{"compound": "Cs2MnSnTe4", "space_group": "Fddd", "system": "+1.2% uniaxial strain along [010]", "method": "BLYP", "hole mass (harmonic mean over directions) [m_e]": 0.327, "largest spin moment on one atom [μB]": 4.564, "energy relative to the unstrained cell [meV/atom]": 0.240, "uniaxial stress, positive in tension [GPa]": 0.134}
{"compound": "PbCs2GeI6", "space_group": "Fm-3m", "system": "biaxially strained by +1% in the (001) plane", "method": "vdW-DF-cx", "hole mass (harmonic mean over directions) [m_e]": 0.073}
{"compound": "Zn2SSe", "space_group": "P3m1", "system": "biaxially strained by -3% in the (0001) plane", "method": "PBE", "hole mass (harmonic mean over directions) [m_e]": 0.324, "energy relative to the unstrained cell [meV/atom]": 17.43, "mean in-plane stress, positive in tension [GPa]": -4.258}
{"compound": "RbH8InN4", "space_group": "P4/n", "system": "-1.5% biaxial strain in the (001) plane", "method": "PBEsol", "remark": "doubtful", "hole mass (harmonic mean over directions) [m_e]": 3.064}
{"compound": "ZrMg2SiO6", "space_group": "Pmm2", "method": "LDA", "remark": "doubtful", "hole mass (harmonic mean over directions) [m_e]": 1.562}
{"compound": "Li5PS4Cl2", "space_group": "Amm2", "system": "+1.5% axial strain in the [010] direction", "method": "r²SCAN", "hole mass (harmonic mean over directions) [m_e]": 1.517}
{"compound": "GaScO3", "space_group": "Pnma", "method": "PBEsol", "remark": "doubtful", "hole mass (harmonic mean over directions) [m_e]": 1.375}
{"compound": "CsBr (cesium bromide)", "space_group": "Fm-3m", "system": "lattice parameters set to CsCl values", "method": "LDA", "remark": "doubtful", "hole mass (harmonic mean over directions) [m_e]": 1.272}